First-principles data

C28H18P6 (P-1)
functional: LDA
remark: doubtful
me*: 0.62 m0

Sn3GeSi8 (Cm)
functional: PET-OMat-S (machine-learned potential)
lowest q = 0 optical phonon frequency ν_opt (minus sign if imaginary): 21.80 cm^-1

Sc8Ru2ZnCu (I4/mmm)
functional: BEEF-vdW
remark: doubtful: it includes the strain energy of another functional's geometry
enthalpy of formation: -0.30 eV/atom

Co5Ge (P-3m1)
functional: MACE-MPA-0 (machine-learned potential)
enthalpy of formation: 0.00 eV/atom

NiZn2Al (P63/mmc)
functional: r²SCAN
atomic volume: 13.6 Å³ per atom

FeNiSi (P63/mmc)
functional: rev-vdW-DF2
enthalpy of formation: -0.38 eV/atom

HfZrTi2Pd4Cu4Ga4 (I-42m), pressurized to 7.5 GPa
functional: r²SCAN
unit cell dimension a: 6.022 Å
c-axis length: 12.58 Å
density ρ: 9.643 g/cm^3
mean nearest-neighbour distance: 2.614 Å
smallest first-neighbour distance of hafnium: 2.675 Å
d_max from Hf to its first coordination shell: 3.165 Å

Tl3SbF6 (R3)
functional: SevenNet-l3i5 (machine-learned potential)
enthalpy of formation: -2.07 eV/atom